## seventh transition state in the aqueous cleavage of the Si-N bond of Si(NH2)3-NHSi(CH3)3 (a cluster model of SiCN) by water (helped by H3PO4), 3 further explicit waters, etchant at 1 mol/L, associative path; at this point: Si-N breaks
B3LYP-D4/C-PCM results
Si-N distance (bond to the leaving group): 2.666 Å
magnitude of the imaginary frequency: 96 cm-1

## La on Hf's site in a stack of amorphous HfO2 between Ru(0001) electrodes, 2.6 Å from the electrode's outer plane at interface 1, at a site bonded to 5 O + 3 Ru, 10.5×10¹³ per cm²
LAK results
remark: one site in one model; includes a wider rearrangement of the stack; far spins add noise; not checked against measurements
formation energy at the electrode's Fermi level (against double hcp La and hcp Hf): -0.12 eV

## gaseous Ta(NtBu)H(NEt2)2
PBE0-D3(BJ) results
shortest Ta-N distance (centre to ligand): 1.767 Å
longest Ta-N distance (centre to ligand): 1.982 Å
Ta-H distance (centre to ligand): 1.792 Å
intrinsic atomic orbital charge on the central Ta: 1.24 e
Bader charge on the central Ta: 2.41 e

## amorphous InGaZnO_x (In/Ga/Zn molar ratio 4/2/3), Zn atom (bonded to 4 O at 1.94 to 2.12 Å), defect-free, melt-quenched sample 2
DFT (r2SCAN) results
remark: such values missed their lab check; a learned potential made the glass
quadrupole coupling C_Q of ⁶⁷Zn: 30.0 MHz
field-gradient asymmetry η: 0.21